With GAM, we obtain for SeO2 [Pmc21] a photon energy at which the absorption coefficient reaches 10 μm⁻¹ of 4.253 eV, a R at 589 nm of 13.47 %, a refractive index n (λ = 589 nm) of 2.160, a k at 589 nm of 0.000, a refractive index n (λ = 193 nm) of 1.853 and a k at 193 nm of 1.335. In the lab, SeO2 (P42/mbc) shows a refractive index of 1.76 (at 589 nm).
With HSE06, we obtain for BaGeAs2O8 [C2/m] ((001) biaxial strain, ε = +0.8%) a photon energy at which the absorption coefficient reaches 10 μm⁻¹ of 6.199 eV, a R at 589 nm of 7.445 %, a refractive index n (λ = 589 nm) of 1.750, a k at 589 nm of 0.000, a refractive index n (λ = 193 nm) of 2.113 and a k at 193 nm of 0.203.
Calculations on Zn5HgTe6 [P1] with r2SCANh yield a photon energy at which the absorption coefficient reaches 10 μm⁻¹ of 2.277 eV, a R at 589 nm of 36.45 %, a refractive index n (λ = 589 nm) of 4.033, a k at 589 nm of 0.227, a refractive index n (λ = 193 nm) of 1.467 and a k at 193 nm of 2.386.
Calculations on BaSrZn2Cl8 [I-4] with r2SCAN yield a photon energy at which the absorption coefficient reaches 10 μm⁻¹ of 5.770 eV, a R at 589 nm of 8.290 %, a refractive index n (λ = 589 nm) of 1.809, a k at 589 nm of 0.000, a refractive index n (λ = 193 nm) of 2.338 and a k at 193 nm of 0.432.
Calculations on LuGaCl6 [C2] with HSE06+D3 yield a photon energy at which the absorption coefficient reaches 10 μm⁻¹ of 5.404 eV, a R at 589 nm of 8.003 %, a refractive index n (λ = 589 nm) of 1.789, a k at 589 nm of 0.000, a refractive index n (λ = 193 nm) of 1.961 and a k at 193 nm of 0.217.
With r2SCAN, we obtain for α-BaCu2Se2 ((001) biaxial strain, ε = +1.5%) a photon energy at which the absorption coefficient reaches 10 μm⁻¹ of 2.118 eV, a R at 589 nm of 30.33 %, a refractive index n (λ = 589 nm) of 3.383, a k at 589 nm of 0.462, a refractive index n (λ = 193 nm) of 2.288 and a k at 193 nm of 1.935.
With HSEsol, we obtain for Ge2TeS3 [C2] (ε = +1% along [010], all other strain components zero) a photon energy at which the absorption coefficient reaches 10 μm⁻¹ of 3.089 eV, a R at 589 nm of 21.01 %, a refractive index n (λ = 589 nm) of 2.692, a k at 589 nm of 0.000, a refractive index n (λ = 193 nm) of 2.015 and a k at 193 nm of 1.847.
Calculations on K2Li4SbAs [Pmm2] (+0.75% biaxial strain in the (001) plane) with DD-r2SCANH yield a photon energy at which the absorption coefficient reaches 10 μm⁻¹ of 3.034 eV, a R at 589 nm of 19.97 %, a refractive index n (λ = 589 nm) of 2.615, a k at 589 nm of 0.043, a refractive index n (λ = 193 nm) of 1.067 and a k at 193 nm of 1.869.
Calculations on W3MoO12 [I4mm] (+2.4% uniaxial deformation along [100]) with GW (G₀W₀@r2SCAN) yield a photon energy at which the absorption coefficient reaches 10 μm⁻¹ of 2.222 eV, a R at 589 nm of 26.18 %, a refractive index n (λ = 589 nm) of 3.053, a refractive index n (λ = 193 nm) of 1.210 and a k at 193 nm of 1.143.
Calculations on InNbP2O8 [C2/m] (at 9 gigapascals) with r2SCAN yield a photon energy at which the absorption coefficient reaches 10 μm⁻¹ of 0.785 eV, a refractive index n (λ = 193 nm) of 1.670 and a k at 193 nm of 0.750.
With HSE06, we obtain for double perovskite strontium aluminum tantalate ((110) biaxial strain, ε = +1%) a photon energy at which the absorption coefficient reaches 10 μm⁻¹ of 5.473 eV, a R at 589 nm of 11.62 %, a refractive index n (λ = 589 nm) of 2.034, a k at 589 nm of 0.000, a refractive index n (λ = 193 nm) of 2.175 and a k at 193 nm of 1.615.
With GW (G₀W₀@HSE06), we obtain for K3Mg2F7 [I4/mmm] a photon energy at which the absorption coefficient reaches 10 μm⁻¹ of 11.85 eV, a R at 589 nm of 2.102 %, a refractive index n (λ = 589 nm) of 1.339, a k at 589 nm of 0.000, a refractive index n (λ = 193 nm) of 1.370 and a k at 193 nm of 0.000.
With HSE06, we obtain for Bi2AlS4I [C2/m] (-1% biaxial strain in the (001) plane) a photon energy at which the absorption coefficient reaches 10 μm⁻¹ of 3.017 eV, a R at 589 nm of 28.26 %, a refractive index n (λ = 589 nm) of 3.269, a k at 589 nm of 0.041, a refractive index n (λ = 193 nm) of 1.321 and a k at 193 nm of 1.748.
Calculations on Cd3ZnS4 [R-3m] with r2SCAN yield a photon energy at which the absorption coefficient reaches 10 μm⁻¹ of 2.912 eV, a R at 589 nm of 26.81 %, a refractive index n (λ = 589 nm) of 3.147, a k at 589 nm of 0.031, a refractive index n (λ = 193 nm) of 1.673 and a k at 193 nm of 1.939.
Calculations on lead sulfide [Cmcm] (at 8 gigapascals) with r2SCAN+rVV10 yield a photon energy at which the absorption coefficient reaches 10 μm⁻¹ of 1.888 eV, a R at 589 nm of 46.88 %, a refractive index n (λ = 589 nm) of 5.162, a k at 589 nm of 0.950, a refractive index n (λ = 193 nm) of 1.340 and a k at 193 nm of 2.224. Measurements on PbS (galena, Fm-3m) at ambient pressure find a refractive index of 4.3 (at 589 nm).
With r2SCAN, we obtain for InGa6P4Sb3 [Cm] (+1.5% uniaxial strain along [010], other dimensions held) a photon energy at which the absorption coefficient reaches 10 μm⁻¹ of 1.942 eV, a R at 589 nm of 38.86 %, a refractive index n (λ = 589 nm) of 4.186, a k at 589 nm of 0.702, a refractive index n (λ = 193 nm) of 1.101 and a k at 193 nm of 2.579.
Calculations on CuNbO3 [P2_1/c] with GW (G₀W₀@r2SCAN) yield a photon energy at which the absorption coefficient reaches 10 μm⁻¹ of 1.822 eV, a R at 589 nm of 34.33 %, a refractive index n (λ = 589 nm) of 3.591, a k at 589 nm of 0.892, a refractive index n (λ = 193 nm) of 2.310 and a k at 193 nm of 1.474.
With SCAN, we obtain for bismuth germanate [I4/mmm] a photon energy at which the absorption coefficient reaches 10 μm⁻¹ of 3.924 eV, a R at 589 nm of 19.23 %, a refractive index n (λ = 589 nm) of 2.562, a k at 589 nm of 0.000, a refractive index n (λ = 193 nm) of 2.426 and a k at 193 nm of 1.522. Experiment gives Bi4Ge3O12 (I-43d) a refractive index of 2.15 (mean index).
With TM, we obtain for 2H-WTe2 [P63/mmc] (at 3 GPa) a photon energy at which the absorption coefficient reaches 10 μm⁻¹ of 1.408 eV, a R at 589 nm of 45.74 %, a refractive index n (λ = 589 nm) of 4.760, a k at 589 nm of 1.383, a refractive index n (λ = 193 nm) of 1.619 and a k at 193 nm of 2.066.
Calculations on As4PbS8 [F-43m] (at 4.5 gigapascals) with LAK yield a photon energy at which the absorption coefficient reaches 10 μm⁻¹ of 1.283 eV, a R at 589 nm of 33.41 %, a refractive index n (λ = 589 nm) of 3.706, a k at 589 nm of 0.339, a refractive index n (λ = 193 nm) of 1.428 and a k at 193 nm of 2.269.
Calculations on Mg2HgZnTe4 [P3m1] with r2SCAN yield a photon energy at which the absorption coefficient reaches 10 μm⁻¹ of 2.512 eV, a R at 589 nm of 24.68 %, a refractive index n (λ = 589 nm) of 2.945, a k at 589 nm of 0.278, a refractive index n (λ = 193 nm) of 1.639 and a k at 193 nm of 2.274.
With PBE0, we obtain for YScC3N6 [Cm] a photon energy at which the absorption coefficient reaches 10 μm⁻¹ of 4.968 eV, a R at 589 nm of 13.09 %, a refractive index n (λ = 589 nm) of 2.134, a k at 589 nm of 0.000, a refractive index n (λ = 193 nm) of 2.533 and a k at 193 nm of 0.988.
Calculations on Ruddlesden-Popper barium orthostannate with LDA yield a photon energy at which the absorption coefficient reaches 10 μm⁻¹ of 3.966 eV, a R at 589 nm of 14.39 %, a refractive index n (λ = 589 nm) of 2.223, a k at 589 nm of 0.000, a refractive index n (λ = 193 nm) of 2.319 and a k at 193 nm of 1.048.
With PBEsol, we obtain for CsNa2CdF5 [Immm] a photon energy at which the absorption coefficient reaches 10 μm⁻¹ of 5.705 eV, a R at 589 nm of 4.479 %, a refractive index n (λ = 589 nm) of 1.537, a k at 589 nm of 0.000, a refractive index n (λ = 193 nm) of 1.768 and a k at 193 nm of 0.324.